TiSiC2 (R3m, rhombohedral) / PET-OMAD-S (machine-learned potential) / formation energy -0.07 eV atom⁻¹
ordered Sn0.25Ge0.75 (P3m1, trigonal) / PET-MAD-S 1.6 (machine-learned potential) / formation energy 0.05 eV atom⁻¹
SrCaSn2O6 (Fm-3m, cubic) / r2SCAN meta-GGA / formation energy -2.39 eV atom⁻¹
Pd2InAs (Pmn2_1, orthorhombic) / r2SCAN meta-GGA / formation energy -0.47 eV atom⁻¹
V3Pd5Pb2 (R-3m, rhombohedral) / DFT (PBE) / formation energy -0.01 eV atom⁻¹
Ga3B2Sb5 (R3m, rhombohedral) / DFT (PBEsol) / formation energy 0.23 eV atom⁻¹
NbMoSe2S2 (P3m1, trigonal) / PBE+D3(BJ) / formation energy -0.92 eV atom⁻¹
InGaO3 (P6_3/mmc, hexagonal) / DFT-LDA / formation energy -2.03 eV atom⁻¹
Lu2FeIn3 (P6_3/mmc, hexagonal) / DFT (PBE) / formation energy -0.25 eV atom⁻¹
HfSeTe (P3m1, trigonal) / DFT-LDA / formation energy -1.09 eV atom⁻¹
Ru4C3Si (R3) / DFT (PBE) (remark: doubtful: it includes the strain energy of another functional's geometry) / formation energy 0.41 eV atom⁻¹
ordered CrSe0.25Te0.75 (P4mm, tetragonal) / PBE+D3(BJ) (remark: not the ground state) / formation energy -0.02 eV atom⁻¹
Fe4Co3Pt (Cmmm) / DFT (PBEsol) / formation energy 0.00 eV atom⁻¹
HfZr2NbN4 (Cmmm, orthorhombic) / DFT (PBEsol) / formation energy -1.79 eV atom⁻¹
In4Ga2P3As3 (Cm, monoclinic) / DFT (PBEsol) / formation energy -0.22 eV atom⁻¹
AgMn3F10 (Fddd) / PBE+U / formation energy -2.58 eV atom⁻¹
MoS2, sheet / PET-MAD-S 1.6 (machine-learned potential) / formation energy -0.99 eV atom⁻¹
ScIn3O6 (P-3m1) / DFT (PBEsol) / formation energy -2.06 eV atom⁻¹
HfZr2NbO8 (P-4m2, tetragonal) / r2SCAN meta-GGA (remark: doubtful: it includes the strain energy of another functional's geometry) / formation energy -3.46 eV atom⁻¹
HgVAl4Se8 (F-43m, cubic) / DFT (PBE) / formation energy -0.67 eV atom⁻¹
Co2AuNiAs2 (P-62m, hexagonal) / r2SCAN meta-GGA (remark: doubtful: it includes the strain energy of another functional's geometry) / formation energy 0.26 eV atom⁻¹
ordered RuSi0.25Ge0.75 (R3, rhombohedral) / r²SCAN+rVV10 (remark: doubtful: it includes the strain energy of another functional's geometry) / formation energy -0.36 eV atom⁻¹
Ag2SnWO6 (R-3, rhombohedral) / DFT (PBEsol) / formation energy -1.35 eV atom⁻¹
Fe2Ni (I4/mmm, tetragonal), Fmmm input geometry / DFT (PBE) / formation energy -0.02 eV atom⁻¹